[DFT (PBEsol)] Hf7ZrC2N2 in Pmm2: cell volume per atom = 15.6 Å³ per atom
[WC] BiInAu3 in P3m1, biaxially strained by +3% in the (0001) plane: cell volume per atom = 23.4 Å³ per atom